DFT results

| Compound | Case | Functional | Remark | ¹⁷O QCC (C_Q) [MHz] |
|---|---|---|---|---|
| InGaZnO4 in the amorphous state | O atom (bonded to 2 In and 1 Ga; 3.89 Å from the defect) at an O vacancy (charge +2; the missing O was bonded to 1 Ga and 2 Zn; nearest metals Zn at 2.2 Å, Ga at 2.5 Å, Zn at 2.8 Å, Ga at 3.1 Å and Ga at 3.5 Å) | HSE06 on r²SCAN geometries | such values missed their lab check; a learned potential made the glass | -4.93 |